We ran HSE06 on r2SCAN geometries on the ISF lying in the (111) plane of cubic InP (F-43m) (under 2% tensile biaxial strain in the plane) and found that its step in an electron's potential energy across the fault (going towards the cation face) is 0.057 eV.

When the extrinsic stacking fault on (0001) in GaP (P63mc) is calculated with LDA on r2SCAN geometries, the step in an electron's potential energy across the fault (going towards the cation face) is 0.024 eV.

When the four-layer cubic inclusion on (0001) in hexagonal SiC (P63mc) (both faces together) is calculated with PBEsol on r2SCAN geometries, the step in an electron's potential energy across the fault (going towards the cation face) is -0.499 eV.

When the coherent twin boundary on (111) in GaAs (F-43m) (a rotation twin, under 3% tensile strain along the plane's normal, counting the work against that constant stress) is calculated with PBEsol on r2SCAN geometries, the step in an electron's potential energy across the fault (going towards the cation face) is -0.004 eV.